* GaN, Rh in an interstitial position, total magnetic moment 1 μB for q = 0 and 0 μB for q = -1, metastable configuration at q = 0: DD-r2SCAN + one-dimensional multiphonon theory with HSE06 coupling (remark: other routes probably dominate; such values missed their lab check badly, and real capture can be far faster) electron trapping cross-section at 300 K, direct multiphonon mechanism, trap charge 0 before capture 3.1e-18 cm²
* 4H-SiC, complex formed by a C vacancy defect and a Ti substitutional on Si, hk configuration, C(h) and Si(k) sites, total magnetic moment 1 μ_B for q = +1 and 0 μ_B for q = 0: HISS + one-dimensional multiphonon theory with HSE06 coupling (remark: the spin is unsure; a lower electronic state was found; from an extrapolated curve; other routes probably dominate; such values missed their lab check badly, and real capture can be far faster) electron trapping cross-section at 300 K, direct multiphonon mechanism, trap charge +1 before capture 7.2e-20 cm²
* InGaZnO4 in P2/m, N substitutional on O, no cation disorder, O site with first shell of 3 In + 1 Zn at mean distance 2.12 Å, net spin moment 0 μB in charge state +5 and 1 μB in charge state +4: HSE06 + one-dimensional multiphonon theory (remark: it has rearranged away from the named sites; an unsure charge correction; from an extrapolated curve; other routes probably dominate; depends on where the coupling is taken; such values missed their lab check badly, and real capture can be far faster) electron trapping cross-section at 300 K, direct multiphonon mechanism, trap charge +5 before capture 2.9e-17 cm², electron trapping cross-section at 150 K, direct multiphonon mechanism, trap charge +5 before capture 5.9e-18 cm², electron trapping cross-section at 450 K, direct multiphonon mechanism, trap charge +5 before capture 9.2e-17 cm², nonradiative electron capture coefficient at 300 K, direct multiphonon emission, for a center initially in charge state +5 6.7e-10 cm³/s, apparent activation energy for thermally activated electron capture, from σn(T) near 300 K, capture at charge +5 0.08 eV
* monoclinic HfO2, complex formed by an O vacancy defect and a F substitutional on O, O sites: CN = 3 to Hf, d_avg = 2.08 Å, and CN = 3 to Hf, d_avg = 2.08 Å, M = 0 μB (q = +3), 1 μB (q = +2): HISS + one-dimensional multiphonon theory with HSE06 coupling (remark: the pair isn't bound at some charges; from an extrapolated curve; other routes probably dominate; such values missed their lab check badly, and real capture can be far faster) electron trapping cross-section at 300 K, direct multiphonon mechanism, trap charge +3 before capture 6.3e-17 cm²
* wurtzite AlN in P63mc, Y on Al's site next to a vacancy of Al, net spin 2 μB at charge +1 and 3 μB at charge 0, in a metastable form at charge 0: HSE06 + one-dimensional multiphonon theory (remark: the same atoms are lower as another defect; a lower electronic state was found; from an extrapolated curve; such values missed their lab check badly, and real capture can be far faster) σp (direct multiphonon, 300 K, q = 0) 2e-24 cm², σp (direct multiphonon, 450 K, q = 0) 1.6e-23 cm², hole trapping coefficient at 300 K via direct multiphonon emission, trap charge state 0 prior to capture 1.9e-17 cm³/s, thermal activation energy of σp near 300 K, hole capture by the defect in charge state 0 0.11 eV
* beta-Si3N4, Ir in an interstitial position, total magnetic moment 1 μB for q = -2 and 0 μB for q = -3, metastable configuration at q = -3: HISS + one-dimensional multiphonon theory with HSE06 coupling (remark: one charge is never the lowest (negative U); the repulsion is overstated; such values missed their lab check badly, and real capture can be far faster) electron trapping cross-section at 300 K, direct multiphonon mechanism, trap charge -2 before capture 2.9e-22 cm²
* zinc-blende SiGe, Pd substitutional on Si, ordered alloy, total magnetic moment 0 μB for q = 0 and 1 μB for q = -1: HSE06 + one-dimensional multiphonon theory (remark: the same atoms are lower as another defect; the spin is unsure; from an extrapolated curve; such values missed their lab check badly, and real capture can be far faster) electron trapping cross-section at 300 K, direct multiphonon mechanism, trap charge 0 before capture 3e-18 cm², electron trapping cross-section at 150 K, direct multiphonon mechanism, trap charge 0 before capture 9.4e-20 cm², electron trapping cross-section at 450 K, direct multiphonon mechanism, trap charge 0 before capture 1.3e-17 cm², nonradiative electron capture coefficient at 300 K, direct multiphonon emission, for a center initially in charge state 0 6.1e-11 cm³/s, apparent activation energy for thermally activated electron capture, from σn(T) near 300 K, capture at charge 0 0.11 eV
* β-Ga2O3 in C2/m, N in an interstitial position, total magnetic moment 1 μB for q = 0 and 0 μB for q = -1, metastable configuration at q = 0: HISS + one-dimensional multiphonon theory with HSE06 coupling (remark: the carrier changes its orbital on the way; the host also self-traps holes; from an extrapolated curve; other routes probably dominate; near or past the s-wave limit, so it only shows fast capture; such values missed their lab check badly, and real capture can be far faster) σp (direct multiphonon, 300 K, q = -1) 7.1e-18 cm²
* Si, Ta in an interstitial position, total magnetic moment 3 μB for q = +2 and 2 μB for q = +1: HISS + one-dimensional multiphonon theory with HSE06 coupling (remark: the spin is unsure; other routes probably dominate; such values missed their lab check badly, and real capture can be far faster) σp (direct multiphonon, 300 K, q = +1) 3e-21 cm²
* monoclinic ZrO2 in P21/c, Re on Zr's site, net spin 0 μB at charge +3 and 1 μB at charge +2: HSE06 + one-dimensional multiphonon theory (remark: the host also self-traps holes; the repulsion is overstated; such values missed their lab check badly, and real capture can be far faster) σp (direct multiphonon, 300 K, q = +2) 4.6e-23 cm², σp (direct multiphonon, 150 K, q = +2) 1.3e-24 cm², σp (direct multiphonon, 450 K, q = +2) 3e-22 cm², hole trapping coefficient at 300 K via direct multiphonon emission, trap charge state +2 prior to capture 3e-16 cm³/s, thermal activation energy of σp near 300 K, hole capture by the defect in charge state +2 0.13 eV
* Ge, vanadium in an interstitial position, total magnetic moment 3 μB for q = +2 and 4 μB for q = +1: r2SCAN + one-dimensional multiphonon theory with HSE06 coupling (remark: other routes probably dominate; such values missed their lab check badly, and real capture can be far faster) σp (direct multiphonon, 300 K, q = +1) 2.1e-22 cm²
* CuAu-type InGaAs2, As-on-In antisite, total magnetic moment 0 μB for q = +2 and 1 μB for q = +1: HISS + one-dimensional multiphonon theory with HSE06 coupling (remark: such values missed their lab check badly, and real capture can be far faster) electron trapping cross-section at 300 K, direct multiphonon mechanism, trap charge +2 before capture 1.3e-13 cm²